NbSeTe (P-3m1), 2D sheet, 2 layers / rev-vdW-DF2 / WF 4.44 eV
GeNiPtSi (Pmc2_1), (010) surface, 5.9 Å film / GGA-PBE (remark: doubtful: it includes the strain energy of another functional's geometry) / specific surface energy 1.73 J m⁻²
Sb2SnZn (R3m) / MACE-MPA-0 (machine-learned potential) / E_f -0.03 eV per atom
CSi3 (R3m), (11-20) surface, 10.0 Å film / GGA-PBE / density of electronic states g(E) within roughly 0.2 eV on either side of the Fermi level 0.302 states/eV per atom
ordered MgS0.6Se0.4 (Cm), (010) surface, 6.1 Å film / r²SCAN / ionization energy 6.20 eV
ordered CdS0.5Se0.5 (R-3m), (11-20) surface, 8.0 Å film / optB86b-vdW / CBM depth below vacuum 5.15 eV
Al2LaO6Y (R32), neutral point defect V(Y), 40-atom cell, from the pure elements / MACE-MPA-0+D3(BJ) (machine-learned potential) / ΔEf 11.84 eV
FeCoPd (I4mm), (100) surface, 5.6 Å film / GGA-PBE / WF 4.56 eV
delta′-NTi2 (I4_1/amd) / GGA-PBE / density of electronic states g(E) within roughly 0.4 eV on either side of the Fermi level 0.464 states/eV per atom
Pd4Se (P-421c) / r²SCAN / E_f -0.17 eV per atom
IrO3Ti (R3c) / MACE-MPA-0 (machine-learned potential) / elastic constant C44 61.66 GPa / maximum zone-centre vibrational frequency of the computational cell 535.2 cm^-1
stannite Cu2HgSe4Sn, point defect Mn(Cu), 12.5% Mn / r²SCAN / unit-cell parameter a 5.911 angstrom / cell length c 11.53 angstrom / average nearest-neighbor distance at the 4-coordinate dopant site 2.537 angstrom / lattice volume change on a per-atom basis 2.018 %